ordered W0.75Mo0.25S2 (P-6m2, #187), point defect V_Mo⁰, calculated in a cell of 48 atoms / PBE+D3(BJ) / avg. 1NN radial relaxation around the defect (+ outward, − inward) -0.016 Å / greatest distance moved by any host atom 0.028 Å
ordered Mg0.5Zn0.5O (P-4m2, #115), point defect V_Mg⁰, calculated in a cell of 64 atoms / PBE / avg. 1NN radial relaxation around the defect (+ outward, − inward) 0.235 Å / greatest distance moved by any host atom 0.237 Å
TaMoS2Te2 (P-6m2, #187), point defect V_Te⁰, calculated in a cell of 24 atoms / rev-vdW-DF2 / avg. 1NN radial relaxation around the defect (+ outward, − inward) -0.203 Å / greatest distance moved by any host atom 0.263 Å
Hf2SSe2Te (P3m1, #156), point defect Se_Te⁰, calculated in a cell of 24 atoms / r2SCAN+D3(BJ) / avg. 1NN radial relaxation around the defect (+ outward, − inward) -0.038 Å / greatest distance moved by any host atom 0.038 Å
ordered Ge0.2Si0.8C (P3m1, #156), point defect V_C⁰ (site 1 of 5), calculated in a cell of 40 atoms / PBEsol / avg. 1NN radial relaxation around the defect (+ outward, − inward) 0.039 Å / greatest distance moved by any host atom 0.086 Å
face-centered cubic Ir, point defect V_Ir⁰, calculated in a cell of 27 atoms / r²SCAN / avg. 1NN radial relaxation around the defect (+ outward, − inward) -0.031 Å / greatest distance moved by any host atom 0.031 Å
CuAlSSe (Cm, #8), point defect V_S⁰, 36-atom supercell, -2.25% in-plane biaxial strain, (11-20)-oriented in the ordered crystal's frame / PBE / avg. 1NN radial relaxation around the defect (+ outward, − inward) -0.603 Å / greatest distance moved by any host atom 0.659 Å
W (Im-3m, #229), point defect V_W⁰, calculated in a cell of 32 atoms / PBEsol / avg. 1NN radial relaxation around the defect (+ outward, − inward) -0.025 Å / greatest distance moved by any host atom 0.025 Å
hexagonal WSi2 (P6222), neutral W vacancy, 27-atom cell / PBE / avg. 1NN radial relaxation around the defect (+ outward, − inward) -0.060 Å / greatest distance moved by any host atom 0.125 Å
GeSi4 (Cm), neutral Si vacancy (site 4 of 8), 30-atom cell / PBEsol / avg. 1NN radial relaxation around the defect (+ outward, − inward) -0.333 Å / greatest distance moved by any host atom 0.353 Å
Bi2O2Se (I4/mmm, #139), point defect V_O⁰, calculated in a cell of 25 atoms / PBEsol / avg. 1NN radial relaxation around the defect (+ outward, − inward) -0.032 Å / greatest distance moved by any host atom 0.037 Å
SiGe3N4O2 (P1, #1), point defect V_O⁰ (next to 2 Ge), calculated in a cell of 30 atoms / PBEsol / avg. 1NN radial relaxation around the defect (+ outward, − inward) -0.268 Å / greatest distance moved by any host atom 0.309 Å
CSi3 (P3m1, #156), point defect V_Si⁰ (next to 3 C), calculated in a cell of 36 atoms / r²SCAN / avg. 1NN radial relaxation around the defect (+ outward, − inward) 0.018 Å / greatest distance moved by any host atom 2.089 Å
ordered AlAs0.5Sb0.5 (C222, #21), point defect V_Sb⁰ (site 1 of 2), calculated in a cell of 24 atoms / PBEsol / avg. 1NN radial relaxation around the defect (+ outward, − inward) -0.252 Å / greatest distance moved by any host atom 0.899 Å
B2NP (R3m), neutral B vacancy (next to 3 N and 1 P), 28-atom cell / PBE / avg. 1NN radial relaxation around the defect (+ outward, − inward) 0.237 Å / greatest distance moved by any host atom 0.400 Å
GaAl2As3 (P3m1, #156), point defect As_Al⁰ (site 2 of 2), calculated in a cell of 24 atoms / r²SCAN / avg. 1NN radial relaxation around the defect (+ outward, − inward) 0.138 Å / greatest distance moved by any host atom 0.182 Å